The Ge_Si⁰ defect (next to 3 Ge and 1 Si) in ordered Si0.5Ge0.5 (space group No. 8) (biaxial ε_∥ = -2% in (11-20) ({110} in cubic indices), 32 atoms/cell) was studied in PBE0, where its calculated widest gap near the Fermi level equals 1.276 eV and its calculated gap between filled and empty levels equals 1.276 eV. In the lab, Si0.5Ge0.5 (alloy, amorphous) shows an optical gap of 1.43 eV (film, hydrogenated a-Si,Ge:H, about 50 at.% Ge, magnetron sputtered, Tauc plot).

A neutral Si-on-Sn antisite in SnSiO4 (space group I41/amd) (36-atom cell) was studied in HSE06@PBE, where its calculated widest gap near the Fermi level equals 3.271 eV and its calculated gap between filled and empty levels equals 3.271 eV.

Within DFT (LDA), ordered WS0.5Se1.5 (space group No. 164) is found to have a calculated widest gap near the Fermi level of 0.608 eV and a calculated gap between filled and empty levels of 0.608 eV.

Within DFT-HSE06, the Ga_Sn defect in S4SnZr (space group No. 156) (on 1 of 4 sublattice sites) is found to have a calculated widest gap near the Fermi level of 1.416 eV and a calculated gap between filled and empty levels of 0.000 eV.